Computed values

| Crystal | Theory | Nearest surface Ir distance from adsorbate Zn [Å] |
|---|---|---|
| Zn* on Ir(111) | rev-vdW-DF2 | 2.55 |